Simulation summary

Q: What does the study of doping limits (r2SCAN, against HSE06's band edges) give for delafossite copper gallium oxide [R-3m, rhombohedral]?
A: The n-type doping limit below the conduction-band bottom is 0.64 eV and the p-type doping limit above the valence-band top is -0.70 eV.

Q: What does the study of doping limits (r2SCAN, against HSE06's band edges) give for Ga2SiTe [I-42d]?
A: The n-type doping limit below the conduction-band bottom is 0.50 eV, the p-type doping limit above the valence-band top is 0.06 eV and the lower doping limit is 0.06 eV.

Q: What does the study of doping limits (r2SCAN+rVV10, against HSE06's band edges) give for Zn2Si2SbAs3 [C2, monoclinic]?
A: The n-type doping limit below the conduction-band bottom is 0.49 eV, the p-type doping limit above the valence-band top is -0.33 eV and the lower doping limit is -0.33 eV.

Task: estimate the the study of doping limits (r2SCAN, against HSE06's band edges) result for Ca2In2O5 [Pnma].
Answer: n-type doping limit below the conduction-band bottom -0.27 eV and p-type doping limit above the valence-band top 0.98 eV

Task: estimate the the study of doping limits (r2SCAN+rVV10, against HSE06's band edges) result for BGGS [P1, triclinic].
Answer: n-type doping limit below the conduction-band bottom 1.43 eV, p-type doping limit above the valence-band top 1.15 eV and higher doping limit 1.43 eV

Task: estimate the the study of doping limits (r2SCAN, against HSE06's band edges) result for LiZnPS4 [I-4].
Answer: n-type doping limit below the conduction-band bottom 2.07 eV, p-type doping limit above the valence-band top 0.95 eV and higher doping limit 2.07 eV

Q: What does the study of doping limits (r2SCAN, against HSE06's band edges) give for Cd2SeO5 [C2/c]?
A: The n-type doping limit below the conduction-band bottom is -0.73 eV, the p-type doping limit above the valence-band top is 1.32 eV and the lower doping limit is -0.73 eV.

Task: estimate the the study of doping limits (r2SCAN, against HSE06's band edges) result for K3SbO4 [P2/c].
Answer: n-type doping limit below the conduction-band bottom 1.25 eV